free-standing La2O3 (0001) thin film of 6 cation layers (hexagonal, P-3m1), (hkl) relative to a 3.9 Å × 3.9 Å × 6.1 Å cell, 2 × 2 in-plane supercell, adsorbate-free, 1 Y on La sites per 53 Å² cell, dopants in the slab's central layers by PBEsol on r²SCAN+rVV10 geometries (remark: not checked against measurements) → solution energy (taking up bixbyite Y2O3 and giving off hexagonal La2O3) 0.363 eV per Y, magnitude of the change on doping in the vacuum-level step 0.12 eV
free-standing (-111) slab of monoclinic (P21/c) ZrO2 with 6 cation layers, unpassivated slab, 1 Y in place of Zr and 1 interstitial H per 44 Å² in-plane cell, dopants in the topmost cation layer by LDA on r²SCAN+rVV10 geometries (remark: not checked against measurements) → solution energy (taking up bixbyite Y2O3 and H2O and giving off monoclinic ZrO2) -1.691 eV per Y, change on doping in the vacuum-level step (face near the dopants minus far face) -0.83 eV